Compound  Functional  Result
orthorhombic BaAg2(011)/cubic ZnSe(110) junction  r2SCAN+rVV10  minimum distance across the interface d_min 2.58 Å; interface dipole barrier -2.49 eV
cubic CrN(100)/cubic MgAl2O4(100) junction  r2SCAN+rVV10  minimum distance across the interface d_min 1.92 Å
Pm-3m YPt3(110) on I-42d MgGeAs2(110)  r2SCAN+rVV10  minimum distance across the interface d_min 2.35 Å; interface dipole barrier 0.0909 eV
cubic YNi2(110)/monoclinic HfS3(001) junction  r2SCAN+rVV10  minimum distance across the interface d_min 2.17 Å; interface dipole barrier -0.950 eV
cubic Al(100)/tetragonal ThOSe(001) junction  r2SCAN+rVV10  minimum distance across the interface d_min 2.49 Å; interface dipole barrier -0.359 eV
cubic Au(111)/cubic AlP(111)B junction, coincidence cell 2  r2SCAN+rVV10  minimum distance across the interface d_min 2.52 Å; interface dipole barrier -0.388 eV
Fm-3m ZrN(100) on R-3m KLaTe2(10-14)  r2SCAN+rVV10  minimum distance across the interface d_min 2.79 Å; interface dipole barrier -0.915 eV
hexagonal TaB2(10-12)/cubic CdTe(110) junction  r2SCAN+rVV10  minimum distance across the interface d_min 2.33 Å; interface dipole barrier -0.0243 eV
cubic LiZn(110)/cubic Y2O3(110) junction  r2SCAN+rVV10  minimum distance across the interface d_min 1.81 Å; interface dipole barrier 1.97 eV
Fm-3m Cu(111) on I-42d ZnSiAs2(110)  r2SCAN+rVV10  minimum distance across the interface d_min 2.30 Å; interface dipole barrier 0.200 eV
tetragonal Nb5Te4(100)/hexagonal WSe2(0001) junction  r2SCAN+rVV10  minimum distance across the interface d_min 3.48 Å; interface dipole barrier -0.134 eV
W(110) (Im-3m)/orthorhombic MgGeN2(010) junction  r2SCAN+rVV10  minimum distance across the interface d_min 1.88 Å; interface dipole barrier 1.23 eV
W(110) (Im-3m)/cubic La2Zr2O7(110) junction  r2SCAN+rVV10  minimum distance across the interface d_min 1.89 Å; interface dipole barrier 2.04 eV
P63/mmc Mg(10-10) on Fm-3m SrSe(100)  r2SCAN+rVV10  minimum distance across the interface d_min 2.70 Å; interface dipole barrier 0.907 eV
tetragonal TiAl3(101)/hexagonal LiNbO2(0001) junction  r2SCAN+rVV10  minimum distance across the interface d_min 2.80 Å; interface dipole barrier 2.90 eV
cubic Au(110)/rhombohedral NaHoS2(10-14) junction, coincidence cell 3  r2SCAN+rVV10  minimum distance across the interface d_min 2.44 Å; interface dipole barrier 1.51 eV
Pm-3m CuAu3(111) on C2/c SnNb2O6(100)  r2SCAN+rVV10  minimum distance across the interface d_min 2.72 Å; interface dipole barrier 1.11 eV
cubic HfN(100)/monoclinic Lu2Si2O7(010) junction  r2SCAN+rVV10  minimum distance across the interface d_min 2.22 Å; interface dipole barrier 1.09 eV
cubic Ag(111)/hexagonal ScAl3C3(0001) junction  r2SCAN+rVV10  minimum distance across the interface d_min 2.73 Å; interface dipole barrier 2.12 eV
Fm-3m Ag(110) on Fm-3m Rb2PtCl6(110)  r2SCAN+rVV10  minimum distance across the interface d_min 2.62 Å; interface dipole barrier -1.01 eV
cubic PaAs(100)/hexagonal CuAlO2(10-10) junction  r2SCAN+rVV10  minimum distance across the interface d_min 2.22 Å; interface dipole barrier -0.496 eV
cubic Pt(111)/rhombohedral GaF3(0001) junction  r2SCAN+rVV10  minimum distance across the interface d_min 2.16 Å; interface dipole barrier -1.77 eV
R3m NiS(10-11) on I4/mmm Ba4As2O(101)  r2SCAN+rVV10  minimum distance across the interface d_min 2.30 Å; interface dipole barrier 3.34 eV
Fm-3m ThN(100) on Pnma Sr2Sn(100)  r2SCAN+rVV10  minimum distance across the interface d_min 2.54 Å; interface dipole barrier 0.917 eV